Calculated properties

optB88-vdW predicts that La₂Ni₅Cu₅ (space group Amm2) (-4.5% biaxial strain in the (001) plane) has a DOS near E_F (about ±0.4 eV) of 0.516 states/eV per atom.